Simulation summary

compound  space group  system  functional  remark  result
tetragonal CdHg₄S₅  No. 119  -  GGA-PBE  -  bulk modulus 51 GPa
orthorhombic Pd₂Ga  No. 62  -  r2SCAN+rVV10  -  density of states within about 0.4 eV of the Fermi level 0.361 states/eV per atom
trigonal GaAl₂P₂Sb  No. 156  neutral missing Ga atom (VGa), 24-atom supercell, referenced to the pure elements  GGA-PBEsol  doubtful  formation energy 3.2 eV
RuIr  R-3m  (11-20) surface, 4.0 Å film  PET-OMAD-S (machine-learned potential)  -  surface energy 3.2 J/m2
TiCoSi  P31m  -  r²SCAN  -  density of states within about 0.4 eV of the Fermi level 0.624 states/eV per atom
monoclinic SnGe₅Se₂Te₄  No. 8  -  r2SCAN+rVV10  doubtful: it includes the strain energy of another functional's geometry  formation energy -0.1 eV/atom
tetragonal Ga₂AlNAs₂ (100)  No. 119  7.6 Å thick  PBEsol+D3(BJ)  -  work function 4.8 eV
hexagonal close-packed lutecium (112̄0)  -  5.2 Å thick  r²SCAN  -  mean distance to the nearest neighbour 3.277 Å; distance between the film's outermost nuclei 3.347 Å; shortest distance between two atoms 3.277 Å